Calculated properties

According to r2SCAN+rVV10 with its own Born charges and ε∞, a rutile TiO$_{2}$ supercell (8 formula units) with 2 In and 1 W substituting for Ti atoms (lowest-energy configuration found, relaxed at zero stress, space group Imm2, ideal rutile axes a ≤ b, single domain, clamped, 0 K) (remark: this method missed its lab check; the cell is polar, so this may be a frozen ferroelectric's response; undoped rutile TiO2 comes out much too soft) has a static dielectric constant ε$_{0}$ in the a direction of 98.8, a static relative permittivity along the b axis of 98.8 and a static permittivity parallel to the c axis of 53.7. According to HSEsol, an indium vacancy defect in CuAu-I ordered InGaAs$_{2}$ (P-4m2) (chemically ordered alloy, most stable configuration at every charge state) (remark: not checked against measurements) has a ΔV$_{rel}$ (q = -1, E$_{F}$ = E$_{V}$) of -28.5 Å^3, a relaxation volume for q = -1, E$_{F}$ at the CBM of -43.8 Å^3, a linear strain dependence of the formation energy under in-plane biaxial tension on (001), defect charge -1, Fermi level pinned at the valence band edge of 276 meV/% and a change in formation energy per unit tensile strain under uniaxial stress along [100] of the tetragonal cell, charge state -1, Fermi level at the valence band maximum of 135 meV/%. According to HSE06 ΔSCF on r2SCAN geometries, a Zn atom (neighbours O at 1.90, 1.95 and 2.00 Å; H at 1.69 Å; nearest metal In at 3.06 Å; 1.69 Å from the defect) at interstitial H (charge -1; as H on metal; nearest metals Zn at 1.7 Å, In at 1.8 Å, Zn at 2.5 Å, In at 2.8 Å and Zn at 3.3 Å) in amorphous oxide of In and Zn in the atomic ratio 1:1 (remark: not checked against measurements; a learned potential made the glass; usually not the lowest form at this charge; without the cell's charged background, about 0.2 eV higher per unit of positive charge) has a Zn 2p BE shift vs. mean Zn BE of the defect-free film of -0.15 eV. At the rev-vdW-DF2 level, the band of the N-C stretch of CH2 bonded to C and N (mixed with the N-C stretch of CH3 bonded to N; skeletal bend at Hf bonded to five N; one mode per cell) at the reacting site after the step N-H* + Hf(NEtMe)4 → N-Hf(NEtMe)3* + HNEtMe on AlN(10-10), with one NH2 on each top Al and one H on each top N (0.9 nm² cell) (remark: the product may have lower forms) shows a ν̃_harm of 1142 cm-1.